First-principles data

PbSnS2 (P-1)
functional: DFT (LDA)
energy relative to the Pmc21 ordering: 3.391 meV atom⁻¹